| compound | symmetry | method | remark | E_f [eV/atom] |
|---|---|---|---|---|
| Ga3AlPSb3 | Cm | PET-OMat-S (machine-learned potential) | - | -0.19 |
| AuTi4SiN2 | No. 187 | HSE06 hybrid DFT | - | -1.24 |
| ZnPtMg2 | No. 225 | HSE06 hybrid DFT | doubtful: it includes the strain energy of another functional's geometry | -0.57 |
| GaNa4Cl5 | No. 12 | PET-MAD-S 1.6 (machine-learned potential) | - | -1.81 |